With GGA-PBEsol, we obtain for the (11-20) surface of LaYO3 in P-3m1 (5.7 Å film) a surface energy of 1.29 J/m².

Calculations on the (11-20) surface of TaNbC2 in P-6m2 (5.5 Å film) with GGA-PBEsol (remark: doubtful: the k-mesh, or the interpolation on it, may be too coarse) yield a workfunction of 4.12 eV.

With GGA-PBE, we obtain for B2 LiMg a calculated E_gap of 0.00 eV.

Calculations on AuH4CoO4 in P-1 with r2SCAN+rVV10 yield an E_form of -0.87 eV/atom.